LiTa2N3 [Immm], neutral N monovacancy (V_N)
functional: r2SCAN meta-GGA
change in net magnetic moment per vacancy: 0.00 μ_B

tetragonal WSi2 [I4/mmm]
functional: r2SCAN, from the Fermi surface
mean plasma energy ħω_p: 2.73 eV
measured: plasma energy 1.7 eV (in the basal plane, optical)

chalcopyrite silver aluminum telluride
functional: the study of doping limits (r2SCAN, against HSE06's band edges)
n-type Fermi-level pinning position below the conduction band edge: 0.916 eV
p-type doping limit above the VBM: -0.21 eV

La6Ir3Ga(122) [Amm2]
functional: r2SCAN meta-GGA
remark: perhaps lowered by a distortion
surface energy per unit area: 0.72 J m-2